First-principles data

When an O vacancy (charge +1; the missing O was bonded to 3 In; nearest metals In at 2.2 Å, In at 2.3 Å, In at 3.0 Å, Zn at 3.2 Å and In at 3.7 Å) in amorphous InGaZnO4 of low density (4.75 g/cm³) is calculated with LAK on r2SCAN geometries (remark: not checked against measurements; a learned potential made the glass; this form is never the stable one in HSE06), the square root of the second central moment of the full EPR spectrum due to In, Ga and H hyperfine interactions is 244.0 mT, the root-mean-square width of the entire electron spin resonance spectrum arising from indium, gallium and hydrogen hyperfine interactions (neglecting the nucleus that broadens it most) is 154.0 mT and the participation ratio P of the spin distribution (~170-atom cell, whole cell = 1) is 0.074.
We ran LAK on r2SCAN geometries on an O vacancy holding one H (charge 0; as H on metal; the missing O was bonded to 2 In and 2 Zn; nearest metals Zn at 2.0 Å, In at 2.1 Å, In at 2.4 Å, Zn at 3.0 Å and Zn at 3.1 Å) in amorphous In-Zn oxide (In:Zn = 1:3) (remark: not checked against measurements; a learned potential made the glass; this form is never the stable one in HSE06) and found that its square root of the second central moment of the full EPR spectrum due to In, Ga and H hyperfine interactions is 483.9 mT, its root-mean-square width of the entire electron spin resonance spectrum arising from indium, gallium and hydrogen hyperfine interactions (neglecting the nucleus that broadens it most) is 3.8 mT and its participation ratio P of the spin distribution (~150-atom cell, whole cell = 1) is 0.043.
We ran DFT (r2SCAN) on an O vacancy (charge +1; the missing O was bonded to 3 Ga; nearest metals Ga at 1.8 Å, Ga at 2.1 Å, Ga at 2.6 Å, Ga at 3.1 Å and Ga at 3.1 Å) in amorphous Ga-Zn-O with Ga:Zn = 5:1 (remark: not checked against measurements; a learned potential made the glass; this form is never the stable one in HSE06) and found that its square root of the second central moment of the full EPR spectrum due to In, Ga and H hyperfine interactions is 170.4 mT, its root-mean-square width of the entire electron spin resonance spectrum arising from indium, gallium and hydrogen hyperfine interactions (neglecting the nucleus that broadens it most) is 4.2 mT and its participation ratio P of the spin distribution (~170-atom cell, whole cell = 1) is 0.019.
When an O vacancy holding two H (charge +1; as two H on metals; the missing O was bonded to 2 Ga and 1 Zn; nearest metals Ga at 2.0 Å, Zn at 2.0 Å, Ga at 2.4 Å, Zn at 3.1 Å and Ga at 3.2 Å) in amorphous Ga-Zn-O with Ga:Zn = 1:1 is calculated with DFT (r2SCAN) (remark: not checked against measurements; a learned potential made the glass; the structure isn't a minimum in HSE06; this form is never the stable one in HSE06), the square root of the second central moment of the full EPR spectrum due to In, Ga and H hyperfine interactions is 13.7 mT, the root-mean-square width of the entire electron spin resonance spectrum arising from indium, gallium and hydrogen hyperfine interactions (neglecting the nucleus that broadens it most) is 8.6 mT and the participation ratio P of the spin distribution (~160-atom cell, whole cell = 1) is 0.050.